First-principles data

When a vacancy of O next to interstitial H in HfZrO4 (space group Pc) (polar orthorhombic phase, Hf and Zr in alternate (001) planes, charge +1, on the O site with 2 Hf at 2.04 to 2.14 Å and 1 Zr at 2.17 Å, atom: O with 2 Hf at 2.10 to 2.31 Å and 2 Zr at 2.17 to 2.23 Å, 2.4 Å from the defect) is calculated with r2SCAN (remark: the H fills the vacancy), the Bader charge of O (ground state) is -1.35 e and the change in the Bader charge of O (from the perfect crystal) is -0.01 e. We ran r²SCAN+rVV10 on an F atom (bonded to B, and to Hf of the surface) of intact adsorbed BF3 on OH-terminated amorphous HfO₂ (6.7 OH nm⁻²) (coverage 0.84 per nm²) (remark: one small patch, and a learned potential made the glass; a bond of the surface opens) and found that its bond length F-B is 1.49 Å, its bond length F-Hf (to the surface) is 2.28 Å and its height above the adsorbate-free surface's top heavy atom is -1.1 Å.